First-principles data

compound & case & theory & remark & segregation energy ΔE$_{seg}$ from a bulk Ir substitutional site (negative if bound) [eV] \\
\hline
Cu segregated at the Σ5 (210)[001] symmetric tilt grain boundary in fcc Ir & solute replacing Ir at 2.8 Å from the GB plane, coverage of 1 atom per 0.83 nm² & r²SCAN & this method missed its lab check & -0.11 \\